bare monoclinic-phase HfO$_{2}$($\bar{1}$11), reaction TaCl5 → TaCl4* + Cl* (dissociative adsorption), 1.31 nm² cell | transition-state theory on r2SCAN+rVV10 (remark: this method missed its lab check on barriers) | decadic logarithm of the unimolecular rate constant (s⁻¹) for reaction of the adsorbed complex at 100 °C 5.6 | decadic logarithm of the unimolecular rate constant (s⁻¹) for reaction of the adsorbed complex at 200 °C 7.1 | decadic logarithm of the unimolecular rate constant (s⁻¹) for reaction of the adsorbed complex at 300 °C 8.0 | decadic logarithm of the unimolecular rate constant (s⁻¹) for reaction of the adsorbed complex at 400 °C 8.7
clean amorphous InGaZnO$_{4}$ surface, reaction TiCl4 → TiCl3* + Cl* (dissociative adsorption), 1.16 nm² cell | transition-state theory on rev-vdW-DF2//r2SCAN+rVV10 (remark: r2SCAN+rVV10 missed its lab check on barriers; a lower path may exist; one patch of a glass that a learned potential made) | decadic logarithm of the unimolecular rate constant (s⁻¹) for reaction of the adsorbed complex at 100 °C 7.7 | decadic logarithm of the unimolecular rate constant (s⁻¹) for reaction of the adsorbed complex at 200 °C 8.7 | decadic logarithm of the unimolecular rate constant (s⁻¹) for reaction of the adsorbed complex at 300 °C 9.4 | decadic logarithm of the unimolecular rate constant (s⁻¹) for reaction of the adsorbed complex at 400 °C 9.8
β-Si3N4(0001) with 6.0 NH2 and 6.0 NH per nm², reaction N-SiH2(NHtBu)* + NH2 → N-SiH(NHtBu)* + NH3 (hydrogen abstraction by a radical; following N-H* + SiH2(NHtBu)2 → N-SiH2(NHtBu)* + tBuNH2; the grafted Si is bonded to one NH of the surface), 1.50 nm² cell | transition-state theory on HSE06-D3(BJ)//r2SCAN+rVV10 with a ωB97M-V cluster correction (remark: not checked against measurements) | decadic logarithm of the unimolecular rate constant (s⁻¹) for reaction of the adsorbed complex at 300 °C 10.4 | decadic logarithm of the unimolecular rate constant (s⁻¹) for reaction of the adsorbed complex at 400 °C 10.6
hydroxylated (101) surface of α-cristobalite SiO$_{2}$, 4.9 OH nm⁻², all single silanols, reaction O-AlMeCl* + OH → O-AlCl(OH)* + Me (ligand's substitution by a radical; following O-H* + AlMe2Cl → O-AlMeCl* + CH4; the grafted Al is bonded to one O and one OH of the surface), 1.63 nm² cell | transition-state theory on r2SCAN+rVV10 (remark: not checked against measurements; a barrierless path may exist; the saddle may be that of another motion; the surface has already gained unpaired spins) | log k (base 10, s⁻¹) referenced to the adsorbed state, T = 100 °C 8.7 | log k (base 10, s⁻¹) referenced to the adsorbed state, T = 200 °C 9.2 | log k (base 10, s⁻¹) referenced to the adsorbed state, T = 300 °C 9.5 | log k (base 10, s⁻¹) referenced to the adsorbed state, T = 400 °C 9.7
OH-terminated anatase TiO$_{2}$(001) with 4.7 terminal OH groups per nm², reaction O-Ti(NMe2)3* → O-Ti(NMe2)(NMeCH2)* + HNMe2 (hydrogen transfer between ligands; following O-H* + Ti(NMe2)4 → O-Ti(NMe2)3* + HNMe2; the grafted Ti is bonded to one O of the surface), 1.28 nm² cell | transition-state theory on HSE06-D3(BJ)//r2SCAN+rVV10 (remark: not checked against measurements; the products lie above the transition state; the starting surface has a lower form) | log10 of k in 1/s for the activated step at a temperature of 100 °C -7.8 | log10 of k in 1/s for the activated step at a temperature of 200 °C -3.6 | log10 of k in 1/s for the activated step at a temperature of 300 °C -0.8 | log10 of k in 1/s for the activated step at a temperature of 400 °C 1.2
bare Ir(111), reaction RuO4 → RuO3* + O* (dissociative adsorption), 1.02 nm² cell | transition-state theory on r2SCAN+rVV10 (remark: this method missed its lab check on barriers; a barrierless path may exist; a lower path may exist) | log k (base 10, s⁻¹) referenced to the adsorbed state, T = 100 °C 7.9 | log k (base 10, s⁻¹) referenced to the adsorbed state, T = 200 °C 9.0 | log k (base 10, s⁻¹) referenced to the adsorbed state, T = 300 °C 9.7 | log k (base 10, s⁻¹) referenced to the adsorbed state, T = 400 °C 10.2
pristine Pt(111) surface, reaction Et* + H* → C2H6 (ligand's removal by adsorbed hydrogen; following C2H6 → Et* + H*), 1.07 nm² cell | transition-state theory on rev-vdW-DF2//r2SCAN+rVV10 (remark: not checked against measurements; its electronic state is in doubt) | log10 of k in 1/s for the activated step at a temperature of 100 °C 2.3 | log10 of k in 1/s for the activated step at a temperature of 200 °C 4.6 | log10 of k in 1/s for the activated step at a temperature of 300 °C 6.1 | log10 of k in 1/s for the activated step at a temperature of 400 °C 7.2
otherwise hydrogen-covered silicon (001)-(2×1) surface, reaction AsHC(CH3)3* → AsH2* + CH2C(CH3)2(g) (β-hydride elimination; the group's β H atom goes to the As atom that bore the alkyl) at the two atoms of one dimer (Si-AsHC(CH3)3 and Si-H), 2.36 nm² cell | transition-state theory on HSE06-D3(BJ)//r2SCAN+rVV10 (remark: not checked against measurements; a lower path may exist; a spin crossing wasn't calculated; a structure isn't fully relaxed; the saddle may be that of another motion) | log10 of k in 1/s for the activated step at a temperature of 400 °C 2.0 | log10 of k in 1/s for the activated step at a temperature of 600 °C 5.8 | log10 of k in 1/s for the activated step at a temperature of 800 °C 8.1 | log10 of k in 1/s for the activated step at a temperature of 1000 °C 9.7
otherwise H-covered Ge(110), reaction I* + H* → HI(g) (recombinative desorption) at two bonded surface atoms (Ge-I and Ge-H), 1.36 nm² cell | transition-state theory on RPBE//r2SCAN+rVV10 (remark: r2SCAN+rVV10 missed its lab check on barriers) | log10 of k in 1/s for the activated step at a temperature of 300 °C -0.9 | log10 of k in 1/s for the activated step at a temperature of 400 °C 1.2 | log10 of k in 1/s for the activated step at a temperature of 500 °C 2.8
GaAs(110) terminated by one OH per top Ga and one H per top As, etch step *Ga + *OH + HCl(g) → *Ga-Cl + H2O(g) (HCl turning OH into H2O), 1.35 nm² cell | transition-state theory on rev-vdW-DF2//r2SCAN+rVV10 (remark: not checked against measurements; a higher saddle may lie on the way; the saddle covers only a later part of the step; the surface is metastable, as it has a lower form) | lg k from the beginning of the path, k in s⁻¹, at 25 °C 10.5 | lg k from the beginning of the path, k in s⁻¹, at 250 °C 11.4 | lg k from the beginning of the path, k in s⁻¹, at 600 °C 11.9
amorphous Si$_{2}$N$_{2}$O surface with 1.7 NH$_{2}$/nm², 3.4 OH/nm² and 3.4 NH/nm², etch step (*NH)2(*O)Si(OH) + HF(g) + H2O(g) → (*NH)2SiF(OH) + *OH + H2O(g) (HF breaking the Si-O back bond, with H2O as the proton's relay), at the Si that starts bonded to O at 1.62, O at 1.66, N at 1.70 and N at 1.73 Å, whose 1.66 Å bond breaks, 1.18 nm² cell | transition-state theory on rev-vdW-DF2//r2SCAN+rVV10 (remark: r2SCAN+rVV10 missed its lab check on barriers; a lower path may exist; its edge-sharing tetrahedra may be unusually reactive; one patch of a glass that a learned potential made; one site of one small amorphous model; the surface is metastable, as it has a lower form) | decadic logarithm of the barrier-crossing rate constant in s⁻¹ from the adsorbed state at 25 °C -27.5 | decadic logarithm of the barrier-crossing rate constant in s⁻¹ from the adsorbed state at 250 °C -10.7 | decadic logarithm of the barrier-crossing rate constant in s⁻¹ from the adsorbed state at 600 °C -1.8
hydroxylated α-Al$_{2}$O$_{3}$ (0001) with a bridging OH density of 15.3 nm⁻², reaction O-H* + (O)2GaEt* → (O)3Ga* + C2H6 (later ligand exchange; following O-H* + GaEt3 → O-GaEt2* + C2H6 and then O-H* + O-GaEt2* → (O)2GaEt* + C2H6; the grafted Ga is bonded to two O and one OH of the surface), 1.37 nm² cell | transition-state theory on RPBE//r2SCAN+rVV10 (remark: r2SCAN+rVV10 missed its lab check on barriers) | decimal log of the per-second rate constant for surmounting the reaction barrier at 100 °C -7.9 | decimal log of the per-second rate constant for surmounting the reaction barrier at 200 °C -3.5 | decimal log of the per-second rate constant for surmounting the reaction barrier at 300 °C -0.7 | decimal log of the per-second rate constant for surmounting the reaction barrier at 400 °C 1.4
rutile SnO$_{2}$(110), hydroxylated with 4.7 terminal OH/nm² and 4.7 bridging OH/nm², reaction O-H* + In(acac)3 → O-In(acac)2* + Hacac (first ligand exchange), 1.29 nm² cell | transition-state theory on rev-vdW-DF2//r2SCAN+rVV10 (remark: r2SCAN+rVV10 missed its lab check on barriers; crowded by its periodic images; sensitive to the slab's thickness; the products lie above the transition state; the saddle may be that of another motion) | log k (base 10, s⁻¹) referenced to the adsorbed state, T = 100 °C 10.1 | log k (base 10, s⁻¹) referenced to the adsorbed state, T = 200 °C 10.7 | log k (base 10, s⁻¹) referenced to the adsorbed state, T = 300 °C 11.1 | log k (base 10, s⁻¹) referenced to the adsorbed state, T = 400 °C 11.3
otherwise bare AlAs(110), reaction Al(CH3)2* → AlCH3* + CH3* (decomposition of an adsorbed fragment; the group's CH3 moves to a surface Al atom that is bonded to its site, and its Al atom bonds to a surface As atom that is two bonds from its site) at two bonded surface atoms (Al-CH3 and As-Al(CH3)2), 1.36 nm² cell | transition-state theory on RPBE//r2SCAN+rVV10 (remark: r2SCAN+rVV10 missed its lab check on barriers; the surface rearranged as it relaxed; this method's largest rise lies between other states) | log10[k(400 °C)/s⁻¹], starting from the first state of the path 11.7 | log10[k(550 °C)/s⁻¹], starting from the first state of the path 12.0 | log10[k(700 °C)/s⁻¹], starting from the first state of the path 12.2
Si$_{0.5}$Ge$_{0.5}$(100) with coadsorbed OH (on every dimer Si) and H (on every dimer Ge) in an alternating-side pattern along the row, etch step (*Ge)2(*GeH)Si(OH) + H2O(g) + H2O(g) → (*Ge)(*GeH)Si(OH)2 + *GeH + H2O(g) (H2O breaking the Si-Ge back bond, with a second H2O as the proton's relay), at the Si that starts bonded to O at 1.66, Ge at 2.39, Ge at 2.39 and Ge at 2.46 Å, whose 2.39 Å bond breaks, 1.22 nm² cell | transition-state theory on RPBE//r2SCAN+rVV10 (remark: r2SCAN+rVV10 missed its lab check on barriers; one random arrangement of the alloy) | decadic logarithm of the barrier-crossing rate constant in s⁻¹ from the adsorbed state at 25 °C -17.2 | decadic logarithm of the barrier-crossing rate constant in s⁻¹ from the adsorbed state at 250 °C -5.0 | decadic logarithm of the barrier-crossing rate constant in s⁻¹ from the adsorbed state at 600 °C 1.5
hydroxylated ZnO (wurtzite) (0001), 5.6 bridging OH/nm^2, reaction OH* + NH3 → NH2* + H2O (surface group's replacement), 1.08 nm² cell | transition-state theory on ωB97M-V//r2SCAN+rVV10 (remark: not checked against measurements; the polar slab has an unscreened field; the product isn't quite the equation's; the products lie above the transition state) | log k (base 10, s⁻¹) referenced to the adsorbed state, T = 100 °C 6.9 | log k (base 10, s⁻¹) referenced to the adsorbed state, T = 200 °C 8.0 | log k (base 10, s⁻¹) referenced to the adsorbed state, T = 300 °C 8.7 | log k (base 10, s⁻¹) referenced to the adsorbed state, T = 400 °C 9.2